Al5InN6 in C2/m
functional: DFT (PBEsol)
density: 5.099 g/cm3
mean nearest-neighbour (NN) spacing: 2.002 Å
a-axis lattice constant: 5.107 Å
unit-cell edge length b: 8.856 Å
unit-cell edge length c: 5.099 Å
cell angle beta (conventional cell): 109.5 deg

GaB2N2As in P3m1
functional: DFT-LDA
density: 5.309 g/cm3
mean nearest-neighbour (NN) spacing: 1.651 Å
a-axis lattice constant: 3.057 Å
unit-cell edge length c: 7.509 Å
⟨d⟩ from the As site to its 3 NNs: 1.954 Å

half-Heusler TiPdSn
functional: DFT (PBEsol)
density: 7.871 g/cm3
mean nearest-neighbour (NN) spacing: 2.654 Å
a-axis lattice constant: 6.130 Å
⟨d⟩ from the Ti site to its 4 NNs: 2.654 Å

molybdenum monoarsenide in I41md
functional: DFT (PBEsol)
density: 8.918 g/cm3
mean nearest-neighbour (NN) spacing: 2.535 Å
a-axis lattice constant: 3.326 Å
unit-cell edge length c: 11.50 Å
⟨d⟩ from the Mo site to its 6 NNs: 2.539 Å

wurtzite MgO in P63mc
functional: DFT (PBEsol)
density: 2.824 g/cm3
mean nearest-neighbour (NN) spacing: 1.975 Å
a-axis lattice constant: 3.302 Å
unit-cell edge length c: 5.019 Å
⟨d⟩ from the Mg site to its 4 NNs: 1.980 Å
measured: MgO (periclase, Fm-3m): density 3.6 g/cm³ (specific gravity)

HfTaC2 in P2/m, P2/m atomic arrangement
functional: r2SCAN meta-GGA
density: 13.59 g/cm3
mean nearest-neighbour (NN) spacing: 2.256 Å
a-axis lattice constant: 5.566 Å
unit-cell edge length b: 3.213 Å
unit-cell edge length c: 7.860 Å
cell angle beta (conventional cell): 90.16 deg
measured: Ta0.5Hf0.5C (alloy, rock salt, Fm-3m): density 13.6 g/cm³ (X-ray diffraction)

SnSi2 in Fm-3m
functional: DFT (PBE)
density: 4.124 g/cm3
mean nearest-neighbour (NN) spacing: 2.838 Å
a-axis lattice constant: 6.555 Å
shortest Sn nearest-neighbor distance: 2.838 Å

TiSnS3Se in P3m1
functional: PBE+D3(BJ)
density: 4.479 g/cm3
mean nearest-neighbour (NN) spacing: 2.517 Å
a-axis lattice constant: 3.558 Å
unit-cell edge length c: 11.55 Å
⟨d⟩ from the Ti site to its 6 NNs: 2.508 Å

NaC8 in Fddd
functional: DFT (PBE)
density: 1.981 g/cm3
mean nearest-neighbour (NN) spacing: 1.581 Å
a-axis lattice constant: 4.985 Å
unit-cell edge length b: 8.635 Å
unit-cell edge length c: 18.55 Å
⟨d⟩ from the Na site to its 12 NNs: 2.730 Å

TiCoNiAl in Pmmm
functional: DFT (PBE)
density: 6.341 g/cm3
mean nearest-neighbour (NN) spacing: 2.512 Å
a-axis lattice constant: 2.875 Å
unit-cell edge length b: 4.120 Å
unit-cell edge length c: 4.255 Å
⟨d⟩ from the Ni site to its 12 NNs: 2.666 Å

FeCo2Si in Fm-3m, +0.5% biaxial strain in the (001) plane
functional: DFT (PBEsol)
density: 7.751 g/cm3
mean nearest-neighbour (NN) spacing: 2.413 Å
shortest bond length from Si to its first coordination sphere: 2.413 Å
longest center-to-vertex distance in the Si coordination polyhedron: 2.413 Å
lattice strain perpendicular to the (001) planes: -0.692 %

tantalum phosphide in Fm-3m
functional: DFT (PBE)
density: 10.81 g/cm3
mean nearest-neighbour (NN) spacing: 2.534 Å
a-axis lattice constant: 5.068 Å
⟨d⟩ from the P site to its 6 NNs: 2.534 Å
measured: TaP (I41md): density 11.1 g/cm³ (given as specific gravity)

SnV2CGe2 in I-4m2
functional: r2SCAN meta-GGA
density: 5.812 g/cm3
mean nearest-neighbour (NN) spacing: 2.253 Å
a-axis lattice constant: 3.194 Å
unit-cell edge length c: 21.16 Å
⟨d⟩ from the V site to its 2 NNs: 1.890 Å

TlGaSTe in Fmmm
functional: r2SCAN meta-GGA
density: 6.592 g/cm3
mean nearest-neighbour (NN) spacing: 2.841 Å
a-axis lattice constant: 7.164 Å
unit-cell edge length b: 10.56 Å
unit-cell edge length c: 11.56 Å
⟨d⟩ from the Tl site to its 4 NNs: 2.757 Å

CdSnO2 in Pm
functional: DFT (PBE)
density: 6.116 g/cm3
mean nearest-neighbour (NN) spacing: 2.155 Å
a-axis lattice constant: 5.175 Å
unit-cell edge length b: 3.555 Å
unit-cell edge length c: 11.65 Å
cell angle beta (conventional cell): 91.55 deg

Al3Ga2P4As in R3m
functional: DFT (PBE)
density: 3.256 g/cm3
mean nearest-neighbour (NN) spacing: 2.393 Å
a-axis lattice constant: 3.925 Å
unit-cell edge length c: 48.08 Å
⟨d⟩ from the Al site to its 4 NNs: 2.399 Å